Calculations on the (40-41) surface of PKU-5 (Al4B6O15) with r²SCAN+rVV10 (remark: may be polar) yield a surface energy of 1.58 J/m².
Calculations on the (100) face of Bi4 Na2 O7 (space group C2/c) with r²SCAN+rVV10 yield a surface energy of 0.41 J/m².
With r2SCAN meta-GGA, we obtain for the (011) face of Ag2 Ge1 Hg1 O4 (space group Fmm2) a surface energy of 0.63 J/m².
With r2SCAN meta-GGA, we obtain for the (331) face of Ni6 Sb1 Zn1 (space group Fm-3m) a surface energy of 1.86 J/m².
Calculations on the (211) surface of BaAg2SiS4 (space group I-42m) with r²SCAN+rVV10 yield a surface energy of 0.65 J/m².
Calculations on the (110) surface of RuC4O4 (space group Ibam) with r²SCAN+rVV10 yield a surface energy of 0.09 J/m².
Calculations on the (201) face of Nb3 Si2 (space group P4/mbm) with r2SCAN meta-GGA yield a surface energy of 2.18 J/m².
With r2SCAN meta-GGA, we obtain for the (0001) face of phenakite (beryllium silicate) a surface energy of 1.44 J/m².
With r2SCAN meta-GGA, we obtain for the (10-10) surface of SrZnOSe (space group P63mc) a surface energy of 0.53 J/m².
Calculations on the (210) surface of NbCuGe (space group Pnma) with r2SCAN meta-GGA yield a surface energy of 1.68 J/m².
Calculations on the (110) surface of Ga2SiTe (space group I-42d) with r2SCAN meta-GGA yield a surface energy of 0.68 J/m².
With r2SCAN meta-GGA, we obtain for the (0001) face of Co12 Mn5 Y2 (space group R-3m) a surface energy of 1.83 J/m².
Calculations on the (30-31) face of Ge4 Ho1 Rh6 (space group P-6m2) with r2SCAN meta-GGA yield a surface energy of 1.85 J/m².
Calculations on the (111) face of Ca2 Cl7 Na3 (space group Cmc21) with r2SCAN meta-GGA (remark: perhaps lowered by a distortion) yield a surface energy of 0.30 J/m².
With r²SCAN+rVV10, we obtain for the (13-3) face of Cd1 Hg2 Te3 (space group Cc) a surface energy of 0.30 J/m².
With r2SCAN meta-GGA, we obtain for the (2-1-13) surface of CrTi3Te6 (space group R-3) a surface energy of 0.39 J/m².
Calculations on the (100) face of LiAsF6·H2O (space group Imma) with r²SCAN+rVV10 yield a surface energy of 0.34 J/m².
Calculations on the (01-12) face of Hg3 In4 S1 (space group R-3m) with r²SCAN+rVV10 yield a surface energy of 0.57 J/m².
With r2SCAN meta-GGA, we obtain for the (10-13) face of B4 Gd1 Hf1 (space group P6/mmm) a surface energy of 2.55 J/m².
With r2SCAN meta-GGA, we obtain for the (101) face of Pd2 Si1 Tm1 (space group Pnma) a surface energy of 1.51 J/m².
Calculations on the (21-31) surface of LiAg6F12 (space group R-3) with r2SCAN meta-GGA yield a surface energy of 0.33 J/m².
With r2SCAN meta-GGA, we obtain for the (103) surface of V6AlGe (space group P4/mmm) a surface energy of 2.45 J/m².
With r2SCAN meta-GGA, we obtain for the (112) face of Ba1 Nd2 O5 Zn1 (space group I4/mcm) (another cut) (remark: may be polar) a surface energy of 1.50 J/m².
Calculations on the (12-32) face of Ba3 Cr2 S6 (space group R-3c) with r2SCAN meta-GGA yield a surface energy of 0.61 J/m².